Simulation summary

At the r²SCAN level, substitutional potassium on the rubidium site in RbCuO2 (space group C2/c, #15) (1/8 substitution) shows a lattice constant a of 4.795 Å, a lattice constant b of 11.84 Å, a lattice constant c of 5.404 Å, a mean distance from the doped site to its 6 nearest neighbours of 2.828 Å and a change in volume per atom of -1.298 %.

According to HSE, the (11-20) facet of Fe5Ge (space group P-3m1, #164) (d_slab = 8.0 Å) has a calculated band gap of 0.00 eV.

According to LAK, the (010) facet of Hg2SeTe (space group Pmn21, #31) (d_slab = 9.0 Å) (remark: doubtful: it includes the strain energy of another functional's geometry) has a surface energy of 0.11 J/m².

At the optB86b-vdW level, a neutral gallium-on-hafnium antisite (14-fold site) in Hf6CuGa2 (space group P-62m, #189) (27-atom simulation cell) shows a density of states within about 0.4 eV of the Fermi level of 0.873 states/eV per atom.

According to r²SCAN, a neutral aluminum monovacancy in a sheet of NaAlP2Se6 (40-atom simulation cell) has a height between the outermost atoms of 3.671 Å, a mean outward shift of the defect site's first shell of neighbours of 0.112 Å and a largest shift of a host atom of 0.179 Å.

According to PET-OMat-S (machine-learned potential), RbK2I3 (space group Immm, #71) has a shear modulus (Hill average) of 5.13 GPa, a Young's modulus (Hill average) of 13.05 GPa, a Poisson's ratio (Hill average) of 0.273, a longitudinal speed of sound in a polycrystal of 2.297 km/s, a transverse speed of sound in a polycrystal of 1.285 km/s and an elastic Debye temperature of 116.8 K.

At the r²SCAN level, a neutral Mg-on-La antisite in MgLaRh4 (space group F-43m) (24-atom cell, from the pure elements) shows a defect formation energy of 1.26 eV.

At the r²SCAN level, Hf4Zr2S3 (space group P-1, #2) shows a density of states within about 0.4 eV of the Fermi level of 0.317 states/eV per atom, a shear modulus (Hill average) of 62.79 GPa, a Young's modulus (Hill average) of 163.1 GPa, an energy of mixing from Zr2S and Hf2S in the P-3m1 structure of 2.151 meV/atom, a Poisson's ratio (Hill average) of 0.298 and a longitudinal speed of sound in a polycrystal of 4.842 km/s.

At the GGA-PBEsol level, a neutral Ti-on-Co antisite in Ti7Co3 (space group P63mc) (40-atom cell) shows a density of states within about 0.4 eV of the Fermi level of 1.231 states/eV per atom.

At the PBEsol+SOC level, U2Ir2Tl (space group P4/mbm, #127) shows a density of states within about 0.4 eV of the Fermi level of 1.885 states/eV per atom, a largest spin moment on one atom of 0.742 μB and a largest orbital moment on one atom, in size of 1.096 μB.

At the BEEF-vdW level, neutral boron at an interstitial site in Ta4VN5 (space group P-6m2, #187) (supercell size: 40 atoms, reference: pure elements) (remark: doubtful: it includes the strain energy of another functional's geometry) shows a defect formation energy of 4.33 eV.

At the GGA-PBEsol level, substitutional lithium on the gold site in La3Au2Ag3 (space group P31m, #157) (1/6 substitution) shows a substitution energy of 1.74 eV.

At the HSE12s level, the (110) surface of Nb2Co3Cu (space group Ama2) (8.5 Å film) shows a density of states within about 0.2 eV of the Fermi level of 0.421 states/eV per atom, a spin polarisation near the Fermi level of -1.08 % and a largest spin moment on one atom of 2.432 μB.

According to r2SCAN+rVV10, the (010) facet of La2NiAu2 (space group C2/m, #12) (d_slab = 8.0 Å) has a work function of 3.29 eV.

According to r²SCAN, a neutral aluminum monovacancy (5-fold site) in SrAgAl6 (space group P4/mmm, #123) (supercell size: 32 atoms, reference: pure elements) has a defect formation energy of 1.27 eV.

At the r²SCAN level, Cd4STe3 (space group Pmn21, #31) shows an energy of formation of -0.62 eV per atom.

At the MACE-MPA-0 (machine-learned potential) level, SrMgZnAuGa2 (space group C2/m) shows a bulk modulus of 52 GPa.

At the r²SCAN level, the (100) facet of BaMg2Si2 (space group I4/mmm, #139) (d_slab = 13.8 Å) shows a work function of 3.14 eV.

According to WC, Cs2PtF4Cl2 (space group I4/mmm) has a calculated widest gap near the Fermi level of 1.923 eV and a calculated gap between filled and empty levels of 1.923 eV.

At the r2SCAN+SOC level, the (001) facet of HfTaGe (space group P4/nmm, #129) (d_slab = 7.4 Å) shows a density of states within about 0.2 eV of the Fermi level of 1.337 states/eV per atom.

According to EAM (force field), WPd12 (space group Im-3, #204) has a bulk modulus of 182 GPa.

According to HSE, the (101) facet of Th2Ge (space group I4/mcm, #140) (d_slab = 6.9 Å) has a calculated band gap of 0.00 eV.

At the GGA-PBEsol level, YScIr (space group Pnma) shows a density of states within about 0.4 eV of the Fermi level of 0.963 states/eV per atom.

According to r²SCAN, a neutral Ca-on-Mo antisite (site 1 of 2) in CaMo6Te6 (space group P-6) (26-atom cell) has a calculated widest gap near the Fermi level of 0.514 eV and a calculated gap between filled and empty levels of 0.514 eV.

According to HSE, CaInB2O6 (space group R-3, #148) has a density of states within about 0.4 eV of the Fermi level of 0.334 states/eV per atom.

At the rVV10 level, substitutional tin on the antimony site (site 2 of 2) in GeSbF5 (space group P1, #1) (1/4 substitution) shows a lattice constant a of 5.855 Å, a lattice constant b of 6.033 Å, a lattice constant c of 7.129 Å, a mean distance from the doped site to its 5 nearest neighbours of 2.171 Å and a change in volume per atom of -1.321 %.

According to rev-vdW-DF2, substitutional antimony on the tin site (site 1 of 2) in ZrSnS3Se (space group P3m1, #156) (1/6 substitution) (remark: doubtful) has a net spin moment of the cell of 0.103 μB and a largest spin moment on one atom of 0.016 μB.

According to optB86b-vdW, the (100) facet of LaNiCuAl2 (space group P4/nmm, #129) (d_slab = 10.6 Å) has a work function of 3.88 eV.

According to r²SCAN, a neutral selenium monovacancy (site 2 of 2) in Pb3S2Se (space group Cm, #8) (supercell size: 36 atoms, reference: pure elements) (remark: doubtful) has a defect formation energy of 2.33 eV.

At the HSE level, the (11-20) surface of Rb2LiCoCl6 (space group P-3m1) (10.3 Å film) shows a calculated band gap of 3.07 eV.

At the r2SCAN+rVV10 level, a neutral selenium monovacancy (site 1 of 5) in NbW3Se5Te3 (space group Cm, #8) (24-atom simulation cell) shows a density of states within about 0.4 eV of the Fermi level of 0.285 states/eV per atom.

According to r2SCAN+SOC, Ga substituting for Si in PtSi2 (space group Pnnm) (1 in 16) has a density of states within about 0.4 eV of the Fermi level of 0.322 states/eV per atom.